Computed values

With r2SCAN+rVV10, we obtain for Ca2NCl (space group R-3m) a formation energy of -1.90 eV/atom. Calculations on Mn4FeAl5 (space group P4/mmm) with r²SCAN yield a formation energy of -0.30 eV/atom.